DFT results

When ScHfSi₂ [Amm2] is calculated with DFT-r2SCAN, the states at the Fermi level per eV per atom of its element (Sc 3d) is 0.55, the states at the Fermi level per eV per atom of its element (Hf 5d) is 0.63 and the states at the Fermi level per eV per atom of its element (Si 3p) is 0.081.